DFT results

We ran HISS on ferrous pyrophosphate [P2₁/c] and found that its calculated band gap is 5.45 eV.
When KBiTi2O6 [R3] is calculated with revTPSS, the calculated band gap is 2.69 eV. Measurements on K0.5Bi0.5TiO3 (alloy, P4mm) find an optical gap of 3.01 eV (ceramic, direct-gap Tauc plot, UV-visible Tauc plot).
We ran HSE06+D3 on Ag₂BiSbS₂Cl₄ [Amm2] and found that its calculated band gap is 1.90 eV.
We ran HSE06+D3(BJ) on C8H5ClN4 [P-1] (at 1.5 GPa) and found that its calculated band gap is 3.66 eV.
We ran DFT (LDA) on C₆H₆N₂O₄Se [Cc] (on the lattice of C6H6N2O4S) and found that its calculated band gap is 2.63 eV.
When La2YLuO6 [Pm] is calculated with DFT-HSE06, the calculated band gap is 5.50 eV.
We ran DFT-HSE06 on TaMoAuAl₅ [Pmm2] (+0.5% biaxial strain in the (100) plane) and found that its calculated band gap is 0.00 eV.
When LiAgHgSiSe₄ [Pc] is calculated with DFT-HSE06, the calculated band gap is 1.79 eV.